First-principles data

## cubic Fe-Co-Ni-Al compound FeCoNiAl (F-43m), iridium on the cobalt site, 1 in 8
MGGAC results
density of states within about 0.4 eV of the Fermi energy: 0.622 states/eV per atom
spin polarisation near the Fermi level: -59.13 %
M_tot per cell: 42.66 μ_B
highest spin moment of any atom: 3.216 μ_B

## trigonal barium calcium bromide BaCa2Br6 (P-31m), (11-20) surface, 7.4 Å film
vdW-DF2 results
CBM depth below vacuum: 3.13 eV